Computed values

With PBEsol, we obtain for Al3BN2P2 (P3m1) a single-crystal elastic constant C33 of 314.2 GPa, a single-crystal elastic constant C44 of 54.06 GPa, a VRH Poisson's ratio of 0.277, an empirically predicted hardness HV of 10.97 GPa, a longitudinal sound speed in the polycrystalline material of 9.030 km s⁻¹ and a polycrystalline transverse sound velocity of 5.017 km s⁻¹. Calculations on Al2BiSbTe4 (P2/m, #10) (P = 2 GPa) with SCAN yield a D(E) averaged from about 0.2 eV below to about 0.2 eV above EF of 0.449 states/eV per atom.